Calculated properties

CdSiN2 [No. 166] was studied in RPA@r2SCAN, where its formation energy per atom equals 0.43 eV per atom. Within r2SCAN+SOC, TaV3CN [No. 44] is found to have a N(E) within ~0.2 eV of EF of 0.726 states/eV per atom. Within DFT-r2SCAN, zirconium tungsten silicide (Zr2WSi2) [No. 127] is found to have a N(E) within ~0.2 eV of EF of 0.308 states/eV per atom. CoFeO3 [R3c] (on the lattice of TiFeO3) was studied in DFT-PBEsol, where its magnetic moment per atom equals 0.00 Bohr magnetons per atom. 2H-AgAlO2 (applied [11-20]–[0001] shear of +1.12%) was studied in DFT-r2SCAN, where its calculated VBM–CBM gap equals 1.91 eV. Experimentally, unstrained AgAlO2 (orthorhombic β, Pna21) has a band gap of 2.95 eV. tantalum molybdenum vanadium carbide (Ta2MoVC4) [No. 25] was studied in DFT-PBEsol, where its mean atomic volume equals 10.5 Å³/atom. intermetallic MoAl5 [No. 38] was studied in PET-OMAD-S (machine-learned potential), where its lowest zone-centre optic mode frequency (negative when imaginary) equals 128.9 cm⁻¹. VCo3Zn2 [P4/mmm] was studied in DFT-r2SCAN, where its mean atomic volume equals 11.4 Å³/atom. Zr3Si4C7 [No. 160] was studied in DFT-HSE06, where its mean atomic volume equals 12.8 Å³/atom. Ca4MgTe2S3 [No. 44] was studied in DFT-PBEsol, where its calculated VBM–CBM gap equals 1.54 eV. Within HSE12s, Ba2PtSe [R-3m] is found to have a calculated VBM–CBM gap of 2.01 eV. palladium manganese boride (PdMn3B2) [No. 42] was studied in DFT-PBEsol, where its N(E) within ~0.2 eV of EF equals 0.887 states/eV per atom, its spin polarization near the Fermi level equals 43.94 % and its maximum atom-resolved spin moment equals 2.080 μB.